DFT results

C7H7ClN2O3 (C2/c, no. 15); HSE06; theoretical band gap: 3.1 eV